Calculated properties

Calculations on orthorhombic FeIn₂AlO₆ (Pmmn) with r2SCAN+U yield a volume per atom of 11 Å3/atom.
Calculations on tetragonal LaMgAlTe₄ (I4̄) with r2SCAN+rVV10 yield a shear modulus μ of 19 GPa and a Young's modulus of elasticity of 49 GPa.
With r2SCAN+U, we obtain for rhombohedral NiMnO₃ (R3c) a volume per atom of 9 Å3/atom.
Calculations on the (010) surface of Th14Hf7TiO44 (P1) with r2SCAN yield a γ_surf of 1.3 J m⁻².
With r2SCAN, we obtain for Ba3La2Sb4 (P-1) a calculated min. direct gap of 0.65 eV.
With r2SCAN+rVV10, we obtain for orthorhombic GaSnO₂ (Immm) a magnetization M of 0.0 μB per atom.
With r2SCAN, we obtain for rhombohedral Ca₂Mg₃CdNiS₇ (R3̄m) a ΔEf of -1.5 eV atom⁻¹.
With r2SCAN+U, we obtain for NiAl2O5 (P21/m) a calculated band gap Eg of 1.7 eV.
With r2SCAN+rVV10, we obtain for tetragonal Al₂GeTe (I4̄2d) a magnetization M of 0.0 μB per atom.
With r2SCAN, we obtain for a (221) slab of cubic MnAl₃ (Pm3̄m) a γ_surf of 1.1 J m⁻².
Experiment gives GaAs (phase not stated) a bulk modulus of 75.5 GPa (298 K, cubic, from single-crystal elastic constants). Calculations on SC16 gallium(III) arsenide with r2SCAN yield a bulk modulus K of 68 GPa.
With r2SCAN, we obtain for rhombohedral UZrMo₄ (R3m) a bulk modulus K of 168 GPa.
With r2SCAN+rVV10, we obtain for triclinic CoAu₂Te₅ (P1̄) a volume per atom of 26 Å3/atom.
Calculations on a (112̄2) slab of hexagonal Zr₃O (P6₂22) with r2SCAN yield a γ_surf of 1.9 J m⁻².
Calculations on rhombohedral AgSbTe₃ (R3̄m) with r2SCAN+rVV10 yield a density of 7.04 g/cm^3, an E_coh of 2.76 eV atom⁻¹ and a density of states at the Fermi level of 0.412 per eV per atom.
Calculations on tetragonal Ti₂Mo (I4/mmm) with r2SCAN (remark: the magnetic order is undecided) yield a maximum on-site magnetic moment of 0.36 μB, a magnetic polarization J of 0.21 T, a magnitude of the spin polarization at the Fermi level of 8 % and an E(lowest non-FM order) − E(FM) of 3 meV per magnetic atom.
Calculations on tetragonal Sc₂RuZn (P4/mmm) with r2SCAN+rVV10 yield a magnetization M of 0.0 μB per atom.
Calculations on monoclinic BaMoAgP₃ (Pm) with r2SCAN yield a ΔEf of -0.7 eV atom⁻¹.
Calculations on hexagonal Li₂Mn₃Al₃B₁₆ (P6/mmm) with r2SCAN yield a ΔEf of -0.2 eV atom⁻¹.
With r2SCAN+rVV10, we obtain for triclinic SrCuAsF₇ (P1̄) (remark: the magnetic order is undecided) a magnetization M of 0.1 μB per atom.
Calculations on rhombohedral CaZrO (R3m) with r2SCAN yield a ΔEf of -1.9 eV atom⁻¹.
Calculations on Ti5W (Cmmm) with r2SCAN yield a magnetization M of 0.7 μB per atom.
With r2SCAN, we obtain for tetragonal Nb₃C₃Sb (P4/mmm) a ΔEf of -0.4 eV atom⁻¹.
With r2SCAN, we obtain for cubic Hf₃Cr₂GaN (Fd3̄m) a ΔEf of -0.7 eV atom⁻¹.